Task: estimate the rev-vdW-DF2 result for Mn3Fe4Co (Pmm2) (remark: doubtful: it includes the strain energy of another functional's geometry).
Answer: ΔH_mix relative to Mn3Fe5 (Pmm2) and Mn3Co5 (Pmm2) -0.526 meV per atom